First-principles data

According to DFT (r2SCAN), Ni3Cu2Ti (Imm2) has an average volume per atom of 11.8 Å^3/atom.